First-principles data

Q: What does LAK + Boltzmann transport give for hcp Ru(112̄0) with a thin melt-quenched TaN overlayer (surface cell of 80 Å², layer of 45 atoms/nm², ensemble average over 2 samples) (remark: the same calculation in r2SCAN missed its lab check; a learned potential made the layer)?
A: The diffuseness 1 - p of electron scattering (share of drift momentum lost, 0 if specular) is 0.717, the added resistivity times thickness per surface of a thick film (averaged over current directions) is 5.50 μΩ cm nm, the added resistivity times thickness per surface of a thick film (current along [0001]) is 3.07 μΩ cm nm and the added resistivity times thickness per surface of a thick film (current along [1-100]) is 7.94 μΩ cm nm.

Q: What does LAK + Boltzmann transport give for melt-quenched SiOCH thin film on CsCl-type NiAl(110) (surface cell of 93 Å², layer of 61 atoms/nm², ensemble average over 2 samples) (remark: the same calculation in r2SCAN missed its lab check on pure metals; a learned potential made the layer)?
A: The diffuseness 1 - p of electron scattering (share of drift momentum lost, 0 if specular) is 0.893, the added resistivity times thickness per surface of a thick film (averaged over current directions) is 12.43 μΩ cm nm, the added resistivity times thickness per surface of a thick film (current along [001]) is 8.67 μΩ cm nm and the added resistivity times thickness per surface of a thick film (current along [1-10]) is 16.20 μΩ cm nm.

Task: estimate the LAK + Boltzmann transport result for Al-terminated θ-CuAl2(001) with one adsorbed Cl atom per cell (144 Å² surface cell) (remark: the same calculation in r2SCAN missed its lab check on pure metals).
Answer: diffuseness 1 - p of electron scattering (share of drift momentum lost, 0 if specular) 0.263, added resistivity times thickness per surface of a thick film 5.32 μΩ cm nm, diffuse-scattering cross-section per defect 12.0 Å² and rise in resistivity times thickness over the clean surface's, scaled to one defect per nm² 2.44 μΩ cm nm

Task: estimate the PBEsol + SOC + Boltzmann transport result for CsCl-type IrAl(110) with one adsorbed Ti atom per cell (101 Å² surface cell) (remark: the same calculation in r2SCAN missed its lab check on pure metals; a wider cell would probably scatter more).
Answer: diffuseness 1 - p of electron scattering (share of drift momentum lost, 0 if specular) 0.339, added resistivity times thickness per surface of a thick film (averaged over current directions) 14.72 μΩ cm nm, added resistivity times thickness per surface of a thick film (current along [001]) 11.52 μΩ cm nm, added resistivity times thickness per surface of a thick film (current along [1-10]) 17.82 μΩ cm nm, diffuse-scattering cross-section per defect 14.9 Å² and rise in resistivity times thickness over the clean surface's, scaled to one defect per nm² 6.45 μΩ cm nm

Task: estimate the PBEsol + SOC + Boltzmann transport result for MnP-type PtSi(010) with one adsorbed C atom per cell (134 Å² surface cell) (remark: the same calculation in r2SCAN missed its lab check on pure metals).
Answer: diffuseness 1 - p of electron scattering (share of drift momentum lost, 0 if specular) 0.746, added resistivity times thickness per surface of a thick film (averaged over current directions) 20.70 μΩ cm nm, added resistivity times thickness per surface of a thick film (current along [100]) 21.22 μΩ cm nm, added resistivity times thickness per surface of a thick film (current along [001]) 20.04 μΩ cm nm, diffuse-scattering cross-section per defect 57.6 Å² and rise in resistivity times thickness over the clean surface's, scaled to one defect per nm² 15.98 μΩ cm nm

Task: estimate the PBEsol + SOC + Boltzmann transport result for tungsten (100) surface (bcc) with one chemisorbed or physisorbed sulfur atom per cell (surface unit cell of area 161 Å²) (remark: the same calculation in r2SCAN missed its lab check; the bare face reconstructs in this cell).
Answer: diffuseness 1 - p of electron scattering (share of drift momentum lost, 0 if specular) 0.578, added resistivity times thickness per surface of a thick film 11.69 μΩ cm nm, diffuse-scattering cross-section per defect 25.0 Å² and rise in resistivity times thickness over the clean surface's, scaled to one defect per nm² 5.05 μΩ cm nm

Task: estimate the r2SCAN + Boltzmann transport result for fcc Ir(111) under a thin melt-quenched TiN layer (layer of 45 atoms per nm², mean of 2 samples, 102 Å² surface cell) (remark: this method missed its lab check; a learned potential made the layer; so thin a layer can crystallize, which makes the result depend on the cell).
Answer: diffuseness 1 - p of electron scattering (share of drift momentum lost, 0 if specular) 0.689 and added resistivity times thickness per surface of a thick film 4.04 μΩ cm nm

Task: estimate the PBEsol + Boltzmann transport result for Si-terminated C11b WSi2(101) with a flat, clean surface (cut with its top layer 0.98 Å above the next (Si) layer, primitive surface cell) (remark: the same calculation in r2SCAN missed its lab check on pure metals).
Answer: diffuseness 1 - p of electron scattering (share of drift momentum lost, 0 if specular) 0.488, added resistivity times thickness per surface of a thick film (averaged over current directions) 46.41 μΩ cm nm, added resistivity times thickness per surface of a thick film (current along [010]) 4.40 μΩ cm nm, added resistivity times thickness per surface of a thick film (current along [10-1]) 87.79 μΩ cm nm, diffuseness 1 - p of electron scattering (share of drift momentum lost, 0 if specular) (before relaxation) 0.488 and added resistivity times thickness per surface of a thick film (if it were fully diffuse) 95.17 μΩ cm nm

Q: What does PBEsol + Boltzmann transport give for Al-terminated θ-CuAl2(110) under a thin melt-quenched TaN layer (layer of 44 atoms per nm², mean of 2 samples, cut with its top layer 1.35 Å above the next (Al) layer, termination variant 1, 163 Å² surface cell) (remark: the same calculation in r2SCAN missed its lab check on pure metals; a learned potential made the layer)?
A: The diffuseness 1 - p of electron scattering (share of drift momentum lost, 0 if specular) is 0.820, the added resistivity times thickness per surface of a thick film (averaged over current directions) is 10.24 μΩ cm nm, the added resistivity times thickness per surface of a thick film (current along [001]) is 9.56 μΩ cm nm and the added resistivity times thickness per surface of a thick film (current along [1-10]) is 10.91 μΩ cm nm.

Task: estimate the PBEsol + Boltzmann transport result for melt-quenched SiO₂ thin film on CsCl-type OsAl(110) (surface cell of 102 Å², layer of 38 atoms/nm², ensemble average over 2 samples) (remark: the same calculation in r2SCAN missed its lab check on pure metals; a learned potential made the layer; the bare face reconstructs in this cell).
Answer: diffuseness 1 - p of electron scattering (share of drift momentum lost, 0 if specular) 0.797, added resistivity times thickness per surface of a thick film (averaged over current directions) 8.65 μΩ cm nm, added resistivity times thickness per surface of a thick film (current along [001]) 4.74 μΩ cm nm and added resistivity times thickness per surface of a thick film (current along [1-10]) 12.58 μΩ cm nm

Q: What does r2SCAN + Boltzmann transport give for face-centered cubic Rh(110) with a 0.5 ML homoepitaxial adlayer of randomly occupied lattice sites (mean over 2 configurations, 123 Å² surface unit cell) (remark: this method missed its lab check)?
A: The diffuseness 1 - p of electron scattering (share of drift momentum lost, 0 if specular) is 0.824, the added resistivity times thickness per surface of a thick film (averaged over current directions) is 4.92 μΩ cm nm, the added resistivity times thickness per surface of a thick film (current along [1-10]) is 3.91 μΩ cm nm and the added resistivity times thickness per surface of a thick film (current along [001]) is 5.93 μΩ cm nm.

Task: estimate the PBEsol + Boltzmann transport result for hcp Ru(11-20) roughened by a compact island of about half a monolayer of its own atoms (surface unit cell of area 80 Å²) (remark: the same calculation in r2SCAN missed its lab check).
Answer: diffuseness 1 - p of electron scattering (share of drift momentum lost, 0 if specular) 0.755, added resistivity times thickness per surface of a thick film (averaged over current directions) 5.84 μΩ cm nm, added resistivity times thickness per surface of a thick film (current along [0001]) 3.42 μΩ cm nm and added resistivity times thickness per surface of a thick film (current along [1-100]) 8.26 μΩ cm nm

Q: What does r2SCAN + Boltzmann transport give for O/Ir(110) (fcc) with one O adatom per cell (surface unit cell of area 125 Å²) (remark: this method missed its lab check)?
A: The diffuseness 1 - p of electron scattering (share of drift momentum lost, 0 if specular) is 0.575, the added resistivity times thickness per surface of a thick film (averaged over current directions) is 4.01 μΩ cm nm, the added resistivity times thickness per surface of a thick film (current along [1-10]) is 3.13 μΩ cm nm, the added resistivity times thickness per surface of a thick film (current along [001]) is 4.90 μΩ cm nm, the diffuse-scattering cross-section per defect is 12.2 Å² and the rise in resistivity times thickness over the clean surface's, scaled to one defect per nm² is 0.85 μΩ cm nm.

Task: estimate the r2SCAN + Boltzmann transport result for Al-terminated L12 Al3Sc(100) with one adsorbed C atom per cell (134 Å² surface cell) (remark: this method missed its lab check on pure metals).
Answer: diffuseness 1 - p of electron scattering (share of drift momentum lost, 0 if specular) 0.555, added resistivity times thickness per surface of a thick film 14.88 μΩ cm nm, diffuse-scattering cross-section per defect 71.7 Å² and rise in resistivity times thickness over the clean surface's, scaled to one defect per nm² 19.23 μΩ cm nm

Task: estimate the LAK + Boltzmann transport result for MoSi₂(101)-Si (C11b), flat clean surface (surface termination: first layer 0.98 Å above second layer ((Si)), primitive in-plane cell) (remark: the same calculation in r2SCAN missed its lab check on pure metals).
Answer: diffuseness 1 - p of electron scattering (share of drift momentum lost, 0 if specular) 0.562, added resistivity times thickness per surface of a thick film (averaged over current directions) 71.41 μΩ cm nm, added resistivity times thickness per surface of a thick film (current along [010]) 3.62 μΩ cm nm, added resistivity times thickness per surface of a thick film (current along [10-1]) 136.27 μΩ cm nm, diffuseness 1 - p of electron scattering (share of drift momentum lost, 0 if specular) (before relaxation) 0.561 and added resistivity times thickness per surface of a thick film (if it were fully diffuse) 127.16 μΩ cm nm

Q: What does LAK + Boltzmann transport give for CsCl-type RhAl(110) with one adsorbed F atom per cell (100 Å² surface cell) (remark: the same calculation in r2SCAN missed its lab check on pure metals; a wider cell would probably scatter more)?
A: The diffuseness 1 - p of electron scattering (share of drift momentum lost, 0 if specular) is 0.169, the added resistivity times thickness per surface of a thick film (averaged over current directions) is 4.96 μΩ cm nm, the added resistivity times thickness per surface of a thick film (current along [001]) is 4.06 μΩ cm nm, the added resistivity times thickness per surface of a thick film (current along [1-10]) is 6.07 μΩ cm nm, the diffuse-scattering cross-section per defect is 7.0 Å² and the rise in resistivity times thickness over the clean surface's, scaled to one defect per nm² is 2.05 μΩ cm nm.

Task: estimate the PBEsol + Boltzmann transport result for D019 Al3Y(0001) roughened by a half-monolayer strip of its own atoms between two straight steps (distance between step edges ≈ 10.9 Å, surface repeat unit of 137 Å²) (remark: the same calculation in r2SCAN missed its lab check on pure metals).
Answer: diffuseness 1 - p of electron scattering (share of drift momentum lost, 0 if specular) 0.622, added resistivity times thickness per surface of a thick film (averaged over current directions) 37.93 μΩ cm nm, added resistivity times thickness per surface of a thick film (current along [11-20], parallel to the steps) 35.57 μΩ cm nm and added resistivity times thickness per surface of a thick film (current along [1-100], across the steps) 40.23 μΩ cm nm

Q: What does LAK + Boltzmann transport give for bcc Mo(111) with a flat, clean surface (primitive surface cell) (remark: the same calculation in r2SCAN missed its lab check)?
A: The diffuseness 1 - p of electron scattering (share of drift momentum lost, 0 if specular) is 0.943, the added resistivity times thickness per surface of a thick film is 11.21 μΩ cm nm, the diffuseness 1 - p of electron scattering (share of drift momentum lost, 0 if specular) (before relaxation) is 0.905 and the added resistivity times thickness per surface of a thick film (if it were fully diffuse) is 11.89 μΩ cm nm.

Q: What does r2SCAN + Boltzmann transport give for Al-terminated Ru₂Al₃(001) surface, Os₂Al₃ structure type, atomically flat and clean (surface termination: first layer 1.51 Å above second layer ((Ru)), primitive in-plane cell) (remark: this method missed its lab check on pure metals)?
A: The diffuseness 1 - p of electron scattering (share of drift momentum lost, 0 if specular) is 0.004, the added resistivity times thickness per surface of a thick film is 0.07 μΩ cm nm, the diffuseness 1 - p of electron scattering (share of drift momentum lost, 0 if specular) (before relaxation) is 0.003 and the added resistivity times thickness per surface of a thick film (if it were fully diffuse) is 17.13 μΩ cm nm.

Q: What does LAK + Boltzmann transport give for H/Cu(110) (fcc Cu) at 8.3 H atoms/nm² after random deposition and annealing (mean over 2 configurations, 108 Å² surface unit cell) (remark: the same calculation in r2SCAN missed its lab check; the samples are probably one ordered structure)?
A: The diffuseness 1 - p of electron scattering (share of drift momentum lost, 0 if specular) is 0.992, the added resistivity times thickness per surface of a thick film (averaged over current directions) is 13.08 μΩ cm nm, the added resistivity times thickness per surface of a thick film (current along [1-10]) is 12.37 μΩ cm nm and the added resistivity times thickness per surface of a thick film (current along [001]) is 13.81 μΩ cm nm.

Q: What does r2SCAN + Boltzmann transport give for MnP-structure NiSi(001) (Si-terminated) with one H_ads per cell (terminated with the top layer 0.59 Å above the next ((Ni)) layer, surface cell area 103 Å²) (remark: this method missed its lab check on pure metals; the bare face reconstructs in this cell)?
A: The diffuseness 1 - p of electron scattering (share of drift momentum lost, 0 if specular) is 0.478, the added resistivity times thickness per surface of a thick film (averaged over current directions) is 8.45 μΩ cm nm, the added resistivity times thickness per surface of a thick film (current along [010]) is 10.16 μΩ cm nm, the added resistivity times thickness per surface of a thick film (current along [100]) is 6.72 μΩ cm nm, the diffuse-scattering cross-section per defect is 5.3 Å² and the rise in resistivity times thickness over the clean surface's, scaled to one defect per nm² is 0.94 μΩ cm nm.

Task: estimate the LAK + Boltzmann transport result for smooth, clean P6322-Al₅W(101̄0) surface, Al-terminated (primitive in-plane cell) (remark: the same calculation in r2SCAN missed its lab check on pure metals).
Answer: diffuseness 1 - p of electron scattering (share of drift momentum lost, 0 if specular) 0.405, added resistivity times thickness per surface of a thick film (averaged over current directions) 20.84 μΩ cm nm, added resistivity times thickness per surface of a thick film (current along [1-210]) 11.68 μΩ cm nm, added resistivity times thickness per surface of a thick film (current along [0001]) 30.17 μΩ cm nm, diffuseness 1 - p of electron scattering (share of drift momentum lost, 0 if specular) (before relaxation) 0.424 and added resistivity times thickness per surface of a thick film (if it were fully diffuse) 51.43 μΩ cm nm

Q: What does r2SCAN + Boltzmann transport give for Al-terminated CsCl-type NiAl(100) with 7.6 F atoms per nm², deposited at random and annealed (mean over 2 configurations, 131 Å² surface unit cell) (remark: this method missed its lab check on pure metals)?
A: The diffuseness 1 - p of electron scattering (share of drift momentum lost, 0 if specular) is 0.538 and the added resistivity times thickness per surface of a thick film is 6.12 μΩ cm nm.

Task: estimate the PBEsol + SOC + Boltzmann transport result for P21/m AuAl(010) with one adsorbed C atom per cell (160 Å² surface cell, cell with β = 92°) (remark: the same calculation in r2SCAN missed its lab check on pure metals; includes a change of the whole surface's reconstruction; a wider cell would probably scatter more).
Answer: diffuseness 1 - p of electron scattering (share of drift momentum lost, 0 if specular) 0.488, added resistivity times thickness per surface of a thick film (averaged over current directions) 10.23 μΩ cm nm, added resistivity times thickness per surface of a thick film (current along [100]) 12.69 μΩ cm nm, added resistivity times thickness per surface of a thick film (current perpendicular to [100]) 7.78 μΩ cm nm, diffuse-scattering cross-section per defect 42.5 Å² and rise in resistivity times thickness over the clean surface's, scaled to one defect per nm² 8.90 μΩ cm nm

Q: What does LAK + Boltzmann transport give for Si-terminated fluorite CoSi2(100) roughened by a half-monolayer strip of its own atoms between two straight steps (distance between step edges ≈ 15.0 Å, surface repeat unit of 113 Å²) (remark: the same calculation in r2SCAN missed its lab check on pure metals; the bare face reconstructs in this cell)?
A: The diffuseness 1 - p of electron scattering (share of drift momentum lost, 0 if specular) is 0.456, the added resistivity times thickness per surface of a thick film (averaged over current directions) is 7.42 μΩ cm nm, the added resistivity times thickness per surface of a thick film (current along [011], parallel to the steps) is 3.53 μΩ cm nm and the added resistivity times thickness per surface of a thick film (current along [01-1], across the steps) is 11.25 μΩ cm nm.

Task: estimate the LAK + Boltzmann transport result for fcc Al(111) with one surface Al vacancy per cell (surface unit cell of area 111 Å²) (remark: the same calculation in r2SCAN missed its lab check).
Answer: diffuseness 1 - p of electron scattering (share of drift momentum lost, 0 if specular) 0.640, added resistivity times thickness per surface of a thick film 6.19 μΩ cm nm, diffuse-scattering cross-section per defect 18.0 Å² and rise in resistivity times thickness over the clean surface's, scaled to one defect per nm² 1.74 μΩ cm nm

Q: What does r2SCAN + Boltzmann transport give for Pd/Si-terminated Fe2P-type Pd2Si(0001) with one adsorbed N atom per cell (cut with its top layer 1.75 Å above the next (Pd/Si) layer, termination variant 1, 145 Å² surface cell) (remark: this method missed its lab check on pure metals)?
A: The diffuseness 1 - p of electron scattering (share of drift momentum lost, 0 if specular) is 0.508, the added resistivity times thickness per surface of a thick film is 25.32 μΩ cm nm, the diffuse-scattering cross-section per defect is 64.8 Å² and the rise in resistivity times thickness over the clean surface's, scaled to one defect per nm² is 32.32 μΩ cm nm.

Task: estimate the PBEsol + Boltzmann transport result for D022 Al3Hf(112) with 16.4 O atoms per nm², deposited at random and annealed (mean over 2 configurations, 116 Å² surface unit cell) (remark: the same calculation in r2SCAN missed its lab check on pure metals).
Answer: diffuseness 1 - p of electron scattering (share of drift momentum lost, 0 if specular) 0.870, added resistivity times thickness per surface of a thick film (averaged over current directions) 22.99 μΩ cm nm, added resistivity times thickness per surface of a thick film (current along [11-1]) 26.82 μΩ cm nm and added resistivity times thickness per surface of a thick film (current along [1-10]) 19.12 μΩ cm nm

Q: What does PBEsol + Boltzmann transport give for single O adsorbate per surface cell on the (110) surface of CsCl-type ScAl (surface unit cell of area 128 Å²) (remark: the same calculation in r2SCAN missed its lab check on pure metals; the bare face reconstructs in this cell)?
A: The diffuseness 1 - p of electron scattering (share of drift momentum lost, 0 if specular) is 0.230, the added resistivity times thickness per surface of a thick film (averaged over current directions) is 8.74 μΩ cm nm, the added resistivity times thickness per surface of a thick film (current along [001]) is 7.67 μΩ cm nm, the added resistivity times thickness per surface of a thick film (current along [1-10]) is 9.76 μΩ cm nm, the diffuse-scattering cross-section per defect is 23.8 Å² and the rise in resistivity times thickness over the clean surface's, scaled to one defect per nm² is 9.03 μΩ cm nm.

Q: What does r2SCAN + Boltzmann transport give for Al-terminated D022 Al3Ti(101) with a flat, clean surface (surface termination: first layer 0.87 Å above second layer ((Ti)), primitive in-plane cell) (remark: this method missed its lab check on pure metals)?
A: The diffuseness 1 - p of electron scattering (share of drift momentum lost, 0 if specular) is 0.446, the added resistivity times thickness per surface of a thick film (averaged over current directions) is 13.52 μΩ cm nm, the added resistivity times thickness per surface of a thick film (current along [010]) is 11.01 μΩ cm nm, the added resistivity times thickness per surface of a thick film (current along [10-1]) is 15.99 μΩ cm nm, the diffuseness 1 - p of electron scattering (share of drift momentum lost, 0 if specular) (before relaxation) is 0.448 and the added resistivity times thickness per surface of a thick film (if it were fully diffuse) is 30.28 μΩ cm nm.

Task: estimate the LAK + Boltzmann transport result for D513 Cu2Al3(11-20) with a flat, clean surface (142 Å² surface cell) (remark: the same calculation in r2SCAN missed its lab check on pure metals).
Answer: diffuseness 1 - p of electron scattering (share of drift momentum lost, 0 if specular) 0.323, added resistivity times thickness per surface of a thick film (averaged over current directions) 9.20 μΩ cm nm, added resistivity times thickness per surface of a thick film (current along [0001]) 12.30 μΩ cm nm, added resistivity times thickness per surface of a thick film (current along [1-100]) 6.05 μΩ cm nm, diffuseness 1 - p of electron scattering (share of drift momentum lost, 0 if specular) (before relaxation) 0.294 and added resistivity times thickness per surface of a thick film (if it were fully diffuse) 28.44 μΩ cm nm

Task: estimate the PBEsol + Boltzmann transport result for fluorite AuAl2(110) with one adsorbed F atom per cell (153 Å² surface cell) (remark: the same calculation in r2SCAN missed its lab check on pure metals; the bare face reconstructs in this cell).
Answer: diffuseness 1 - p of electron scattering (share of drift momentum lost, 0 if specular) 0.399, added resistivity times thickness per surface of a thick film (averaged over current directions) 7.00 μΩ cm nm, added resistivity times thickness per surface of a thick film (current along [1-10]) 5.26 μΩ cm nm, added resistivity times thickness per surface of a thick film (current along [001]) 8.69 μΩ cm nm, diffuse-scattering cross-section per defect 16.9 Å² and rise in resistivity times thickness over the clean surface's, scaled to one defect per nm² 2.97 μΩ cm nm